First-principles data

GGA-PBEsol gives InLa2N (space group Cmcm) a D_calc of 7.20 g/cm^3, an energy above the convex hull of competing phases of 5 meV/atom and a density of states at the Fermi level of 0.59 per eV per atom. r²SCAN gives the (110) surface of wurtz-stannite Ag2HgGeS4 (space group Pmn21) a surface formation energy of 0.21 J m-2. Boltzmann equation in the hybrid HSE06 gives Cu2MgSe4Si (space group Pmn2_1) a coherence (tunnelling) conductivity normalised to total κL at room temperature (HSE06 + BTE) of 4.12 %, a ratio of maximum to minimum directional lattice thermal conductivity at room temperature from the Boltzmann transport equation with HSE06 of 1.28, a κL along the lowest-κL direction (HSE06, 300 K) of 2.80 W/m·K, a HSE06-BTE average phonon linewidth normalized by frequency at room temperature of 2.60 % and an average κL at room temperature (HSE06, BTE) of 3.27 W/m·K. r²SCAN predicts that Nb8O14Pb (space group Pbam) has a ΔHf of -2.56 eV/atom. r²SCAN gives Al2MgO4 (space group Imma) a calculated band gap of 5.65 eV. r²SCAN gives Ag3SnTe3 (space group R-3) a ΔHf of -0.07 eV/atom. anisotropic Eliashberg theory in r2SCAN predicts that Al6Ni5 (space group P-3m1) (spin-orbit: if heavy) has an anisotropic Eliashberg Tc with the r2SCAN functional (incl. SOC correction, if any) of 0.0 K. TASK predicts that CdGe2P4Zn (space group I-4) has a calculated difference between the minimum direct gap and the fundamental gap with the TASK functional of 0.18 eV. r²SCAN predicts that the (3-2-12) face of Rh3Ti4 (space group R-3) has a work function φ of 4.27 eV. r2SCAN+rVV10 predicts that Cu2S2Se2SiZn (space group C2) has a ΔHf of -0.57 eV/atom. r²SCAN gives Nb2Te (space group P4/nmm) a ΔHf of -0.34 eV/atom. r²SCAN predicts that the (100) surface of Si2BP (space group P-4m2) has a surface formation energy of 1.83 J m-2.